Calculated properties

Si₄Sn (I4̄m2, #119), Ge dopant on a Si site (GeSi) (site 5 of 5), 1 out of 40 by MS-PBEl => calculated max. energy gap near EF 0.435 eV, calculated energy separation between the highest filled and lowest empty states 0.435 eV